Simulation summary

the surface reaction SiCl4_ads → SiCl3_ads + Cl_ads on single-crystal Rh(111) was studied in harmonic transition-state theory on rev-vdW-DF2 (remark: this method missed its lab check on barriers; the saddle is mainly another motion than the bond's breaking), where its log10 k_fwd (s⁻¹) at 200 °C equals 9.2, its log10 k_fwd (s⁻¹) at 300 °C equals 9.7, its log10 k_fwd (s⁻¹) at 400 °C equals 10.1, its log10 kb (s⁻¹ per site, unit coverages) at 300 °C equals -6.0 and its log10 of the reactive sticking coefficient at 300 °C equals -1.4.
CH3C(CH)CH* dissociation into CH3CCH* and CH* on the Al/Ir-terminated IrAl(110) surface was studied in harmonic transition-state theory on rev-vdW-DF2 (remark: this method missed its lab check on barriers), where its log10 k_fwd (s⁻¹) at 200 °C equals -0.6, its log10 k_fwd (s⁻¹) at 300 °C equals 1.6, its log10 k_fwd (s⁻¹) at 400 °C equals 3.1 and its log10 kb (s⁻¹ per site, unit coverages) at 300 °C equals 1.9.
Within harmonic transition-state theory on rev-vdW-DF2, the reaction of adsorbed TiF4 with adsorbed AlCl2 to give adsorbed AlCl2F and adsorbed TiF3 on Al-terminated γ-TiAl(110) (remark: this method missed its lab check on barriers) is found to have a log10(kf/s⁻¹) at 200 °C, per site at unit coverages of 7.0, a log10(kf/s⁻¹) at 300 °C, per site at unit coverages of 8.0, a log10(kf/s⁻¹) at 400 °C, per site at unit coverages of 8.7 and a log10 kb (s⁻¹ per site, unit coverages) at 300 °C of 12.0.
the surface reaction RuO(C6H6)_ads → Ru(C6H6)_ads + O_ads on single-crystal Ru(10-11) was studied in harmonic transition-state theory on rev-vdW-DF2 (remark: this method missed its lab check on barriers; close to its periodic image, so may depend on the cell's size), where its log10 k_fwd (s⁻¹) at 200 °C equals 9.4, its log10 k_fwd (s⁻¹) at 300 °C equals 10.0, its log10 k_fwd (s⁻¹) at 400 °C equals 10.4 and its log10 kb (s⁻¹ per site, unit coverages) at 300 °C equals 7.4.
the reaction CCHCHO* → CHCHC* + O* on Ir(111) was studied in harmonic transition-state theory on optB88-vdW//rev-vdW-DF2 (remark: the same calculation in rev-vdW-DF2 missed its lab check on barriers), where its log10 k_fwd (s⁻¹) at 200 °C equals -3.0, its log10 k_fwd (s⁻¹) at 300 °C equals -0.2, its log10 k_fwd (s⁻¹) at 400 °C equals 1.7 and its log10 kb (s⁻¹ per site, unit coverages) at 300 °C equals 2.7.
the surface dissociation step CH3CHNCH3* + * → CH3CNCH3* + H* on Al/Rh-terminated RhAl(110) was studied in harmonic transition-state theory on RPBE//rev-vdW-DF2, where its log10 k_fwd (s⁻¹) at 200 °C equals 12.1, its log10 k_fwd (s⁻¹) at 300 °C equals 12.3, its log10 k_fwd (s⁻¹) at 400 °C equals 12.5, its log10 kb (s⁻¹ per site, unit coverages) at 300 °C equals 6.1 and its log10 of the reactive sticking coefficient at 300 °C equals -7.0.
BF* + * → B* + F* on Mo(111), with * a surface site was studied in harmonic transition-state theory on RPBE//rev-vdW-DF2, where its log10 k_fwd (s⁻¹) at 200 °C equals 4.9, its log10 k_fwd (s⁻¹) at 300 °C equals 6.2, its log10 k_fwd (s⁻¹) at 400 °C equals 7.1 and its log10 kb (s⁻¹ per site, unit coverages) at 300 °C equals 3.8.
Within harmonic transition-state theory on r2SCAN+rVV10//rev-vdW-DF2, the elementary step CCCCC* → CCC* + C2* on θ-CuAl2(001) with Al termination (remark: the same calculation in rev-vdW-DF2 missed its lab check on barriers; the surface itself rearranges) is found to have a log10 k_fwd (s⁻¹) at 200 °C of -4.1, a log10 k_fwd (s⁻¹) at 300 °C of -1.2, a log10 k_fwd (s⁻¹) at 400 °C of 0.8 and a log10 kb (s⁻¹ per site, unit coverages) at 300 °C of 4.7.
Within harmonic transition-state theory on optB88-vdW//rev-vdW-DF2, the surface reaction OC(O)C(O)CC(O)O_ads → OC(O)CC(O)CO_ads + O_ads on single-crystal Cu(111) (remark: the same calculation in rev-vdW-DF2 missed its lab check on barriers; a lower path, on which other bonds change too, may exist) is found to have a log10 k_fwd (s⁻¹) at 200 °C of -0.1, a log10 k_fwd (s⁻¹) at 300 °C of 2.3, a log10 k_fwd (s⁻¹) at 400 °C of 3.9 and a log10 kb (s⁻¹ per site, unit coverages) at 300 °C of 8.7.
Within harmonic transition-state theory on r2SCAN+rVV10//rev-vdW-DF2, the surface reaction CHCHCHCHC_ads → CCHCHCHC_ads + H_ads on single-crystal Co(0001) (remark: the same calculation in rev-vdW-DF2 missed its lab check on barriers) is found to have a log10 k_fwd (s⁻¹) at 200 °C of 9.8, a log10 k_fwd (s⁻¹) at 300 °C of 10.4, a log10 k_fwd (s⁻¹) at 400 °C of 10.9 and a log10 kb (s⁻¹ per site, unit coverages) at 300 °C of 6.8.
Within harmonic transition-state theory on RPBE//rev-vdW-DF2, the reaction CH3CO* → CH3C* + O* on Ni/Si-terminated NiSi(111) is found to have a log10 k_fwd (s⁻¹) at 200 °C of 5.0, a log10 k_fwd (s⁻¹) at 300 °C of 6.4, a log10 k_fwd (s⁻¹) at 400 °C of 7.4 and a log10 kb (s⁻¹ per site, unit coverages) at 300 °C of 0.1.
Within harmonic transition-state theory on rev-vdW-DF2, the surface reaction HN(CH3)2* → CH3NHCH2* + H* on the Si-terminated MnP-type RhSi(011) surface (axes b < a < c) (remark: this method missed its lab check on barriers) is found to have a log10 k_fwd (s⁻¹) at 200 °C of -1.0, a log10 k_fwd (s⁻¹) at 300 °C of 1.3, a log10 k_fwd (s⁻¹) at 400 °C of 2.9, a log10 kb (s⁻¹ per site, unit coverages) at 300 °C of 6.0 and a log10 of the reactive sticking coefficient at 300 °C of -2.4.
the reaction Ti(Cp)* + H* → Ti* + CpH* on N/Ti-terminated TiN(100) was studied in harmonic transition-state theory on rev-vdW-DF2 (remark: this method missed its lab check on barriers; a lower minimum lies just before the saddle), where its log10(kf/s⁻¹) at 200 °C, per site at unit coverages equals -10.2, its log10(kf/s⁻¹) at 300 °C, per site at unit coverages equals -6.1 and its log10(kf/s⁻¹) at 400 °C, per site at unit coverages equals -3.3.
Within harmonic transition-state theory on rev-vdW-DF2, the conversion of SiI* to I* + Si* on a δ-Ni2Si(100) slab terminated by its Ni layer (bulk axes b < a < c) (remark: this method missed its lab check on barriers; a bond is so stretched that an adsorbate may be little more than its pieces) is found to have a log10 k_fwd (s⁻¹) at 200 °C of 10.4, a log10 k_fwd (s⁻¹) at 300 °C of 10.7 and a log10 k_fwd (s⁻¹) at 400 °C of 10.9.
Within harmonic transition-state theory on RPBE//rev-vdW-DF2, the reaction CH3CH* → CH3* + CH* on Ni(111) is found to have a log10 k_fwd (s⁻¹) at 200 °C of 2.2, a log10 k_fwd (s⁻¹) at 300 °C of 4.1, a log10 k_fwd (s⁻¹) at 400 °C of 5.4 and a log10 kb (s⁻¹ per site, unit coverages) at 300 °C of 4.9.
*SiFI2 → *SiFI + *I on CoSi2(111) (Si-terminated) was studied in harmonic transition-state theory on r2SCAN+rVV10//rev-vdW-DF2 (remark: the same calculation in rev-vdW-DF2 missed its lab check on barriers), where its log10 k_fwd (s⁻¹) at 200 °C equals 13.0, its log10 k_fwd (s⁻¹) at 300 °C equals 12.9, its log10 k_fwd (s⁻¹) at 400 °C equals 12.8 and its log10 kb (s⁻¹ per site, unit coverages) at 300 °C equals 8.3.
the surface reaction SiH3SiH* → SiH3* + SiH* on the Si termination of TiSi(210) indexed with b < c < a was studied in harmonic transition-state theory on optB88-vdW//rev-vdW-DF2 (remark: the same calculation in rev-vdW-DF2 missed its lab check on barriers), where its log10 k_fwd (s⁻¹) at 200 °C equals 8.4, its log10 k_fwd (s⁻¹) at 300 °C equals 9.2, its log10 k_fwd (s⁻¹) at 400 °C equals 9.7 and its log10 kb (s⁻¹ per site, unit coverages) at 300 °C equals 10.4.
Within harmonic transition-state theory on r2SCAN+rVV10//rev-vdW-DF2, the reaction Al(CH3CH(CH2)CH3)2F* → Al(CH3CH(CH2)CH3)F* + CH3CH(CH2)CH3* on Al/Ni-terminated NiAl(110) (remark: the same calculation in rev-vdW-DF2 missed its lab check on barriers) is found to have a log10 k_fwd (s⁻¹) at 200 °C of 8.8, a log10 k_fwd (s⁻¹) at 300 °C of 9.4, a log10 k_fwd (s⁻¹) at 400 °C of 9.9, a log10 kb (s⁻¹ per site, unit coverages) at 300 °C of 9.9 and a log10 of the reactive sticking coefficient at 300 °C of 0.0.
the surface reaction WO3_ads → WO2_ads + O_ads on single-crystal W(110) was studied in harmonic transition-state theory on r2SCAN+rVV10//rev-vdW-DF2 (remark: the same calculation in rev-vdW-DF2 missed its lab check on barriers), where its log10 k_fwd (s⁻¹) at 200 °C equals 8.1, its log10 k_fwd (s⁻¹) at 300 °C equals 8.8, its log10 k_fwd (s⁻¹) at 400 °C equals 9.3, its log10 kb (s⁻¹ per site, unit coverages) at 300 °C equals -0.7 and its log10 of the reactive sticking coefficient at 300 °C equals 0.0.
Within harmonic transition-state theory on RPBE//rev-vdW-DF2, the dissociation of adsorbed CHCHCHCCH into adsorbed CHCHCH and CHC on the Si-terminated NiSi2(111) surface is found to have a log10 k_fwd (s⁻¹) at 200 °C of 2.0, a log10 k_fwd (s⁻¹) at 300 °C of 4.0, a log10 k_fwd (s⁻¹) at 400 °C of 5.5 and a log10 kb (s⁻¹ per site, unit coverages) at 300 °C of 8.4.
Within harmonic transition-state theory on RPBE//rev-vdW-DF2, the dissociation of adsorbed SiH2F into adsorbed SiH2 and adsorbed F on the Si-terminated (021) surface of C49-TiSi2 (indexed with a < c < b) is found to have a log10 k_fwd (s⁻¹) at 200 °C of 3.2, a log10 k_fwd (s⁻¹) at 300 °C of 4.8, a log10 k_fwd (s⁻¹) at 400 °C of 5.9 and a log10 kb (s⁻¹ per site, unit coverages) at 300 °C of 6.7.
Within harmonic transition-state theory on RPBE//rev-vdW-DF2, the surface reaction CH3CH* → CH2CH* + H* on the Si-terminated PtSi(011) surface (axes b < a < c) is found to have a log10 k_fwd (s⁻¹) at 200 °C of 10.9, a log10 k_fwd (s⁻¹) at 300 °C of 11.2, a log10 k_fwd (s⁻¹) at 400 °C of 11.5 and a log10 kb (s⁻¹ per site, unit coverages) at 300 °C of 3.9.
Within harmonic transition-state theory on rev-vdW-DF2, the reaction NH3* + O* → NH2* + OH* on the Al/Co-terminated CoAl(110) surface (remark: this method missed its lab check on barriers; a lower minimum lies just before the saddle) is found to have a log10(kf/s⁻¹) at 200 °C, per site at unit coverages of 4.1, a log10(kf/s⁻¹) at 300 °C, per site at unit coverages of 5.6 and a log10(kf/s⁻¹) at 400 °C, per site at unit coverages of 6.6.
the surface dissociation step SiCl3N(CH3)2* + * → SiCl2N(CH3)2* + Cl* on Co/Si-terminated CoSi(100) was studied in harmonic transition-state theory on optB88-vdW//rev-vdW-DF2 (remark: the same calculation in rev-vdW-DF2 missed its lab check on barriers; an adsorbed state has a lower form, perhaps behind a barrier; DFT didn't follow the whole path), where its log10 k_fwd (s⁻¹) at 200 °C equals 8.1, its log10 k_fwd (s⁻¹) at 300 °C equals 8.6 and its log10 k_fwd (s⁻¹) at 400 °C equals 9.0.
Within harmonic transition-state theory on RPBE//rev-vdW-DF2, the reaction ScCp2* → Sc(Cp)* + (Cp)* on Al/Sc-terminated Al3Sc(111) is found to have a log10 k_fwd (s⁻¹) at 200 °C of 8.2, a log10 k_fwd (s⁻¹) at 300 °C of 9.0, a log10 k_fwd (s⁻¹) at 400 °C of 9.6 and a log10 kb (s⁻¹ per site, unit coverages) at 300 °C of 6.4.
Within harmonic transition-state theory on rev-vdW-DF2, the elementary step CH3NCH* → CH2NCH* + H* on the Ru/Si-terminated (110) surface of RuSi in the CsCl structure type (remark: this method missed its lab check on barriers) is found to have a log10 k_fwd (s⁻¹) at 200 °C of -0.2, a log10 k_fwd (s⁻¹) at 300 °C of 1.9, a log10 k_fwd (s⁻¹) at 400 °C of 3.4 and a log10 kb (s⁻¹ per site, unit coverages) at 300 °C of 7.3.
MoOCl* → MoO* + Cl* on the Si-terminated (10-11) surface of hexagonal MoSi2 was studied in harmonic transition-state theory on r2SCAN+rVV10//rev-vdW-DF2 (remark: the same calculation in rev-vdW-DF2 missed its lab check on barriers), where its log10 k_fwd (s⁻¹) at 200 °C equals 3.2, its log10 k_fwd (s⁻¹) at 300 °C equals 4.9, its log10 k_fwd (s⁻¹) at 400 °C equals 6.0 and its log10 kb (s⁻¹ per site, unit coverages) at 300 °C equals 7.0.
Within harmonic transition-state theory on optB88-vdW//rev-vdW-DF2, the fragmentation of surface-bound Mo(NH2)(CO)4 into surface-bound Mo(NH2)(CO)3 and CO on the (001) face of beta-Mo2N terminated by molybdenum and nitrogen (remark: the same calculation in rev-vdW-DF2 missed its lab check on barriers) is found to have a log10 k_fwd (s⁻¹) at 200 °C of 12.3, a log10 k_fwd (s⁻¹) at 300 °C of 12.5, a log10 k_fwd (s⁻¹) at 400 °C of 12.7 and a log10 kb (s⁻¹ per site, unit coverages) at 300 °C of 9.7.
Within harmonic transition-state theory on optB88-vdW//rev-vdW-DF2, SiBr2CH3(ads) → CH3(ads) + SiBr2(ads) on Si-terminated t-WSi2(112) (remark: the same calculation in rev-vdW-DF2 missed its lab check on barriers; only an estimate, as no saddle converged) is found to have a log10 k_fwd (s⁻¹) at 200 °C of 0.6, a log10 k_fwd (s⁻¹) at 300 °C of 2.7, a log10 k_fwd (s⁻¹) at 400 °C of 4.1 and a log10 kb (s⁻¹ per site, unit coverages) at 300 °C of 0.9.